Simulation summary

Ag2 Cu3 (space group P4/nmm) by r2SCAN meta-GGA → shear modulus 33 GPa, Young's modulus 91 GPa
Ba3 O7 Ru2 (space group I4/mmm) by r2SCAN+U → shear modulus 56 GPa, Young's modulus 147 GPa
Cu2 Rh1 Zn5 (space group P4/mmm) by r2SCAN+rVV10 → shear modulus 40 GPa, Young's modulus 110 GPa
Na1 O2 Y1 (space group R-3m) by r2SCAN meta-GGA → shear modulus 58 GPa, Young's modulus 144 GPa
Au1 Sb3 (space group R-3m) by r2SCAN+rVV10 → shear modulus 32 GPa, Young's modulus 85 GPa
Fe7Co4Ga (space group P-1) by r2SCAN meta-GGA → shear modulus 97 GPa, Young's modulus 247 GPa
RuB26N27 (space group Cm) by r2SCAN+rVV10 → shear modulus 94 GPa, Young's modulus 231 GPa
Li2CeP2 (space group P-3m1) by r2SCAN meta-GGA → shear modulus 37 GPa, Young's modulus 92 GPa